hexagonal Nb4C2SnS (P-6m2) / DFT-PBEsol / lowest zone-center optical phonon frequency (negative if imaginary): 84.71 cm-1 / phonon-limited basal-plane resistivity at 300 K: 15.79 μΩ-cm / c-axis electron-phonon resistivity at 300 K: 47.76 μΩ-cm / electron-phonon coupling parameter: 0.437 / electron mean free path at 300 K: 6.601 nm